Calculated properties

[PBEsol] Pd2LaSb2(100) surface (space group P4/nmm), 6.9 Å slab: average nearest-neighbor distance = 2.736 Å, separation of the film's two opposite outermost atomic planes = 5.282 Å, shortest interatomic contact = 2.542 Å
[PBEsol] SiO2, (0001)-oriented film, approx. thickness 7 Å, Se instead of the outermost O: average nearest-neighbor distance = 1.696 Å, vertical distance between the top and bottom atoms = 8.250 Å, dNN between a substituted site and the rest of the film = 2.075 Å
[PBEsol] Al6Co(100) surface (space group I4/mmm), 5.6 Å slab: average nearest-neighbor distance = 2.572 Å, separation of the film's two opposite outermost atomic planes = 5.595 Å, shortest interatomic contact = 2.395 Å
[LDA] chalcopyrite GaCuSe2(110) surface, 7.8 Å slab: average nearest-neighbor distance = 2.334 Å, separation of the film's two opposite outermost atomic planes = 6.561 Å, shortest interatomic contact = 2.280 Å